DFT results

Within r²SCAN, an O atom (bonded to 2 Ga and 1 Zn; 3.29 Å from the defect) at an O vacancy (charge 0; the missing O was bonded to 1 In and 2 Ga; nearest metals Ga at 1.4 Å, Ga at 1.7 Å, In at 2.3 Å, Ga at 3.5 Å and Zn at 3.6 Å) in amorphous In-Ga-Zn oxide (In:Ga:Zn = 2:3:1) (remark: not checked against measurements; a learned potential made the glass; with the core hole its sign may differ) is found to have an initial-state ΔBE(O 1s) vs. the O mean in the defect-free film of -0.50 eV and a change in the atom's initial-state O 1s binding energy on introducing the defect of -0.09 eV.
Within r2SCAN+rVV10, the reaction SiMe2(nOct)(NMe2) → SiMe2(nOct)* + NMe2* (SiMe2(nOct)(NMe2) = (dimethylamino)dimethyl(octyl)silane) on clean Mo(110) (1.54 nm² surface unit cell) (remark: crowded by its periodic images) is found to have a Bader partial charge on the reacting Si atom in the transition-state structure of 2.15 e and a Bader partial charge on the reacting N atom in the transition-state structure of -1.27 e.
a substrate-free ZrO$_{2}$ film with a thickness of 8 cation layers, cut parallel to the (011) plane of the polar Pca21 crystal (polar axis c, with 1 × (O²⁻ added on the positive face and O²⁻ taken off on the negative face) per 38 Å² cell) was studied in r2SCAN+rVV10 (remark: the same calculation in HSE06 missed its lab check; it may have no barrier to the lower form; only metastable; the k-mesh can miss a band edge), where its ionization energy from the bulk VBM at the positive polar surface equals 7.22 eV and its IE from the bulk valence band edge (P⁻ face) equals 5.79 eV.
Within LDA on r2SCAN geometries, the intrinsic I$_{1}$ fault on the (0001) plane in hexagonal GaN in P6$_{3}$mc (ε$_{∥}$ = +2% (biaxial, in-plane, tension positive)) (remark: not checked against measurements) is found to have a fault energy per unit area of 22.6 mJ/m².
Pca2₁ Hf$_{0.5}$Zr$_{0.5}$O$_{2}$ with 6.25% La on cation sites and 3.12% F on anion sites (zero external stress, single Hf$_{15}$Zr$_{15}$La$_{2}$O$_{62}$F$_{2}$ SQS cell, concerted ferroelectric switching by O migration across the cation layers via Pbcm) was studied in DFT-LDA (remark: the same calculation in r2SCAN+rVV10 missed its lab check; real films switch at far lower fields), where its intrinsic coercive field from max. dE/dP along the path, forward switching equals 17.1 MV/cm and its ideal coercive field from the steepest point of the switching energy profile, backward equals 16.3 MV/cm.
Within a collision-limit estimate on ωB97M-V//PBE0-D3(BJ), the gas-phase reaction SnH2(PH3) → SnH2 + PH3 (remark: not checked against measurements) is found to have a log10 of an upper bound on the high-pressure rate constant in s⁻¹ at 200 °C of 9.8, a log10 of an upper bound on the high-pressure rate constant in s⁻¹ at 300 °C of 10.9 and a log10 of an upper bound on the high-pressure rate constant in s⁻¹ at 400 °C of 11.6.
An interstitial hydrogen atom (H$_{\mathrm{i}}$) in zinc blende GaP in F$\bar{4}$3m (charge 0, spin 1/2, about C3v symmetry, nucleus: H with 1 P at 1.50 Å, part of the defect, 4.13 Å from the atom with the most spin) was studied in PBEsol on HSE06 geometries (remark: this charge is never the stable one), where its isotropic hyperfine constant a of the ¹H nucleus equals 331 MHz, its ¹H anisotropic hyperfine constant b (A∥ = a + 2b) equals 1.30 MHz and its Voronoi spin population of the atom equals 0.176 electrons.
Within r2SCAN+rVV10, one Au atom on free-standing pristine monolayer InSe (remark: not checked against measurements; may not be converged) is found to have a ΔE‡ for passage through the sheet from the most stable site of 1.55 eV.
Zn in place of one Rh atom 0.5 Å below the Si-terminated MnP-type RhSi(011) surface (axes b < a < c) was studied in RPBE on rescaled rev-vdW-DF2 geometries (remark: the same calculation in rev-vdW-DF2 missed its lab check on pure metals), where its reaction energy ΔE for host + Zn(s) → Zn-substituted host + Rh(s) equals 1.61 eV and its impurity segregation energy, E(this site) − E(same site type 3.3 Å deep) equals -0.25 eV.
Within r2SCAN+rVV10, wurtzite Zn$_{0.67}$Mg$_{0.33}$O in which Li replaces 4.17% of the cations and 2.08% of the O sites are left vacant for charge compensation (relaxed lattice parameters and positions (zero stress), one Zn$_{30}$Mg$_{16}$Li$_{2}$O$_{47}$ SQS, no configurational averaging) is found to have a volume per cation of 23.48 Å3, a c/a ratio of 1.585 and a mean dimensionless internal parameter, u of 0.3860.
Within GGA-PBEsol, copper on Ru sites in the RuAl(110) / Si-terminated 3C-SiC(111) coincidence interface (1 solute per 1.64 nm², 13:20 surface unit cell match, twist angle 16.1°, SiC strain 0.8% and -1.3%) (remark: not checked against measurements; an idealized interface, with no sites tried inside the SiC) is found to have an energy of the solute at its most stable segregation site minus that on a substitutional site in bulk RuAl of -0.42 eV.
Within optB88-vdW//rev-vdW-DF2, the bond scission of adsorbed NH$_{2}$N that gives NH$_{2}$* and N* on iridium (111) (remark: not checked against measurements) is found to have a reaction energy at infinite separation of the adsorbed species of -1.02 eV.
The reaction [CH3O]* + Hf(NMe2)4 → NMe2* + [CH3O]Hf(NMe2)3 (Hf(NMe2)4 = tetrakis(dimethylamido)hafnium) at a full inhibitor layer of trimethoxy(propyl)silane (bound by Si(nPr)(OMe)3 → SiC5H13O2* + CH3O*; 1.3 per nm²) on clean C54-TiSi$_{2}$(001) (A = 1.57 nm², P = 10 Pa) was studied in transition-state theory on optB88-vdW//r2SCAN+rVV10 (remark: not checked against measurements; a higher saddle may lie on the way; an unconfirmed saddle; the slab has a lower form; with estimated vibrations), where its log10 of the forward rate constant from the adsorbed state (s⁻¹) at 250 °C equals -3.0.
beta-NbPd$_{3}$ (crystal structure from r2SCAN, cell edges c, a, b in order of increasing length) was studied in r2SCAN with spin–orbit coupling, where its Sharvin conductance per unit area through the (111) plane equals 0.424 ×10¹⁵ S/m².
Within G0W0 from r2SCAN + r2SCAN+rVV10 relaxation energies, an interstitial cobalt atom (Co$_{\mathrm{i}}$) in 2H-WS$_{2}$ in P6$_{3}$/mmc (remark: a lower state may be missing; less sure for a partly filled d or f shell; not converged with the cell's size; not checked against measurements) is found to have an acceptor ionization energy (0/-1) of 0.89 eV.
An Al atom (bonded to 2 C and Cl, and to O of the surface) of intact adsorbed AlMe2Cl on MgO with a hydroxylated (111) face carrying bridging OH at an areal density of 13.1 nm⁻² (coverage 1.09 × 10¹⁴ cm⁻²) was studied in r2SCAN ΔSCF on r2SCAN+rVV10 geometries (remark: its lab check passed, but had no case like this; its calibration, in a metal, may not carry over), where its binding energy E$_{b}$ of the aluminum 2p3/2 level with respect to the vacuum level of the surface without adsorbates (calibrated to one measured line) equals 76.50 eV.